First-principles data

crystal; case; theory; remark; segregation energy from a substitutional site in bulk Cu (negative if bound) [eV]
Co impurity at the fcc-Cu Σ13(510)[001] STGB; segregation site: most open Cu, boundary area per solute atom = 0.98 nm²; DFT (r2SCAN); this method missed its lab check; -0.12
Au solute at the CSL-matched Cu(111)‖Ru(0001) interface; substituting on the most open Cu site, one solute atom per 0.72 nm², matched at 13:12 surface cells, rotated by 16.1°, Ru strained by -2.7% and -2.7%; DFT (r2SCAN); "not checked against measurements; an idealized interface, with no sites tried inside the Ru"; 0.08